Simulation summary

Compound  Symmetry  System  Method  Remark  Result
gas-phase ligand exchange between AlHCl2 and BH3 to form AlH2Cl and BH2Cl  -  -  collision-limit rate theory on ωB97M-V//ωB97X-D3(BJ)  not checked against measurements; no saddle was found, and the real rate may be far lower; the pair may be trapped as a complex  upper-bound log₁₀[k∞(100 °C)/(cm³ molec⁻¹ s⁻¹)] -16.9; upper-bound log₁₀[k∞(200 °C)/(cm³ molec⁻¹ s⁻¹)] -15.2; upper-bound log₁₀[k∞(300 °C)/(cm³ molec⁻¹ s⁻¹)] -14.0; upper-bound log₁₀[k∞(400 °C)/(cm³ molec⁻¹ s⁻¹)] -13.2
wurtzite ZnO  P63mc  Cu on Zn's site next to Li on Zn's site, charge -1, spin 1/2, about Cs symmetry, nucleus: Zn with 4 O at 1.95 to 1.98 Å, 3.25 Å from the atom with the most spin  HSE06  the isotropic part lacks core polarization  isotropic part of the zinc-67 hyperfine coupling 1.42 MHz; axial hyperfine parameter b(⁶⁷Zn) (where A∥ = a + 2b) 0.33 MHz